- Fm-3m GeTe(100) on Cmce Ba2PdF6(100): r²SCAN+rVV10 with HSE06 band edges valence band offset E_v(GeTe) − E_v(Ba₂PdF₆) 3.28 eV, conduction band offset E_c(GeTe) − E_c(Ba₂PdF₆) -0.467 eV
- cubic titanium carbide (100)/orthorhombic barium zinc oxysulfide (010): r²SCAN+rVV10 with HSE06 band edges (remark: this method failed a lab check: a barrier's change between two metals on one substrate) Φ_Bn 1.36 eV, Φ_Bp 2.02 eV
- hexagonal lanthanum bromide (101̄0)/high-temperature hexagonal barium aluminate (0001) interface: r²SCAN+rVV10 with HSE06 band edges valence band offset E_v(LaBr₃) − E_v(BaAl₂O₄) -0.0640 eV, conduction band offset E_c(LaBr₃) − E_c(BaAl₂O₄) -1.29 eV
- indium(101)/Ca-ended calcium zirconate (010) interface: r²SCAN+rVV10 with HSE06 band edges Φ_Bn 1.63 eV
- TiTe₅ in Cmcm, No. 63, scheme: MBD-FI, parts: layers: HSE06+TS (on r²SCAN+rVV10's structures) exfoliation energy from HSE06 with the Tkatchenko–Scheffler correction 19.1 meV Å⁻²
- P-6m2 WN(0001) on P-3m1 Tm2O2S(0001): r²SCAN+rVV10 with HSE06 band edges (remark: this method failed a lab check: a barrier's change between two metals on one substrate; 4f levels left out) Φ_Bn 1.46 eV, Φ_Bp 2.68 eV
- hexagonal magnesium(0001)/CaF2-type nickel disilicide (111) interface: r²SCAN+rVV10 ideal work of separation (W_sep) 1.68 J m-2, shortest nearest-neighbor distance across the interface 2.57 Å, work function difference (Mg minus NiSi₂) -0.785 eV
- B3 aluminum antimonide (110)/orthorhombic perovskite gadolinium orthogallate (001) interface, coincidence cell 2: r²SCAN+rVV10 with HSE06 band edges (remark: 4f levels left out) valence band offset E_v(AlSb) − E_v(GdGaO₃) 3.17 eV, conduction band offset E_c(AlSb) − E_c(GdGaO₃) -1.10 eV
- I4/mmm La2O2Te(103) on Fm-3m TbN(100): r²SCAN+rVV10 ideal work of separation (W_sep) 0.953 J m-2, shortest nearest-neighbor distance across the interface 2.29 Å, interface dipole 0.236 eV
- P-6m2 GaSe(0001) on P63mc CdS(11-20): r²SCAN+rVV10 ideal work of separation (W_sep) 0.231 J m-2, shortest nearest-neighbor distance across the interface 3.54 Å, interface dipole -0.316 eV
- orthorhombic niobium monoboride (010)/rhombohedral Bi₄Te₃(011̄5) interface: r²SCAN+rVV10 shortest nearest-neighbor distance across the interface 2.75 Å, interface dipole 0.181 eV
- cubic potassium hexachloroplatinate (110)/cubic ruthenium monosilicide (110) interface: r²SCAN+rVV10 ideal work of separation (W_sep) 0.553 J m-2, shortest nearest-neighbor distance across the interface 2.20 Å, interface dipole 0.267 eV
- VB in Pnma: r²SCAN+rVV10 magnetic moment per atom 0.0 μB per atom
- Ni(001) on SrSnO3(001) (orthorhombic perovskite structure): r²SCAN+rVV10 interface spacing 1.02 Å
- orthorhombic strontium metavanadate (100)/hexagonal gallium(II) sulfide (0001) interface: r²SCAN+rVV10 with HSE06 band edges valence band offset E_v(SrV₂O₆) − E_v(GaS) -3.50 eV, conduction band offset E_c(SrV₂O₆) − E_c(GaS) -1.57 eV
- rhombohedral NaInSe₂(101̄1)/trigonal praseodymium(III) oxide (011̄1) interface: r²SCAN+rVV10 with HSE06 band edges (remark: 4f levels left out) valence band offset E_v(NaInSe₂) − E_v(Pr₂O₃) 0.889 eV, conduction band offset E_c(NaInSe₂) − E_c(Pr₂O₃) -2.52 eV
- SrPtGa in Pnma: r2SCAN meta-GGA shear elastic modulus 16 GPa, E 45 GPa
- hexagonal tungsten mononitride (0001)/β-ZrMo₂O₈(201̄): r²SCAN+rVV10 with HSE06 band edges (remark: this method failed a lab check: a barrier's change between two metals on one substrate) Φ_Bn 0.515 eV, Φ_Bp 3.82 eV
- niobium digermanide/germanium(110) contact: r2SCAN meta-GGA interface energy E_int 1.10 J m-2
- P63/mmc Zr2InN(0001) on P63/mmc Cr2AlC(0001): r²SCAN+rVV10 ideal work of separation (W_sep) 4.95 J m-2, shortest nearest-neighbor distance across the interface 2.65 Å, work function difference (Zr₂InN minus Cr₂AlC) -0.170 eV
- InₓAl₁₋ₓAs (x = 0.875)/gallium antimonide (substrate: GaSb(110)): HSE06+SOC conduction band offset E_c(GaSb) − E_c(In₀.₈₇₅Al₀.₁₂₅As) 0.825 eV, valence band offset E_v(In₀.₈₇₅Al₀.₁₂₅As) − E_v(GaSb) -0.636 eV, calculated bandgap of In₀.₈₇₅Al₀.₁₂₅As 0.404 eV, calculated bandgap of GaSb 0.593 eV
- inverse perovskite Ti₃AlN(110)/rhombohedral barium titanate (112̄0) interface: r²SCAN+rVV10 shortest nearest-neighbor distance across the interface 1.91 Å, interface dipole -0.105 eV
- orthorhombic diniobium carbide (100)/fcc copper(100) interface: r²SCAN+rVV10 ideal work of separation (W_sep) 2.98 J m-2, shortest nearest-neighbor distance across the interface 2.57 Å, work function difference (Nb₂C minus Cu) -1.03 eV
- body-centered cubic sodium(110)/orthorhombic yttrium monosilicide (010) interface: r²SCAN+rVV10 ideal work of separation (W_sep) 0.707 J m-2, shortest nearest-neighbor distance across the interface 3.30 Å, work function difference (Na minus YSi) 0.429 eV
- face-centered cubic palladium(111)/orthorhombic disilicon dinitride oxide (100) interface: r²SCAN+rVV10 shortest nearest-neighbor distance across the interface 2.06 Å
- tetragonal molybdenum dioxide (100)/hexagonal gallium nitride (101̄0): r²SCAN+rVV10 with HSE06 band edges (remark: this method failed a lab check: a barrier's change between two metals on one substrate) Φ_Bn 1.92 eV, Φ_Bp 1.27 eV
- Fm-3m Ag(110) on P-4m2 AlGaAs2(100) [zincblende (110)], fit 4: r²SCAN+rVV10 shortest nearest-neighbor distance across the interface 2.53 Å, interface dipole -0.461 eV
- iron(110)/sodium oxide (111) interface: r²SCAN+rVV10 (remark: this method failed a lab check: a work of adhesion's change between two substrates) separation work 0.600 J m-2, work of adhesion (limited to the metal's work of cohesion) 0.602 J m-2, wetting angle 142 degrees
- PdGe on In2AsP(110): r2SCAN meta-GGA interface energy E_int 0.751 J m-2
- monoclinic CuAl(112̄)/orthorhombic calcium orthostannate (010) interface: r²SCAN+rVV10 (remark: this method failed a lab check: work of separation) ideal work of separation (W_sep) 2.18 J m-2
- Si₀.₃₄₃₇₅Ge₀.₅₃₁₂₅Sn₀.₁₂₅/Si₁₋ₓGeₓ (x = 0.4375) (substrate: Si₀.₅₆₂₅Ge₀.₄₃₇₅(001)): HSE06+SOC conduction band offset E_c(Si₀.₅₆₂₅Ge₀.₄₃₇₅) − E_c(Si₀.₃₄₃₇₅Ge₀.₅₃₁₂₅Sn₀.₁₂₅) -0.0597 eV, valence band offset E_v(Si₀.₃₄₃₇₅Ge₀.₅₃₁₂₅Sn₀.₁₂₅) − E_v(Si₀.₅₆₂₅Ge₀.₄₃₇₅) 0.485 eV, calculated bandgap of Si₀.₃₄₃₇₅Ge₀.₅₃₁₂₅Sn₀.₁₂₅ 0.556 eV, calculated bandgap of Si₀.₅₆₂₅Ge₀.₄₃₇₅ 0.981 eV
- rhombohedral KDyS₂(101̄4)/cubic barium stannate (100) interface: r²SCAN+rVV10 with HSE06 band edges (remark: 4f levels left out) valence band offset E_v(KDyS₂) − E_v(BaSnO₃) 1.93 eV, conduction band offset E_c(KDyS₂) − E_c(BaSnO₃) 2.50 eV